First-principles data

Q: What does ωB97M-V//PBE0-D3(BJ) give for gaseous Fe(dmamp)3 (dmamp: 1-dimethylamino-2-methyl-2-propoxo)?
A: The energy of the quartet relative to the sextet is 54.4 kJ/mol.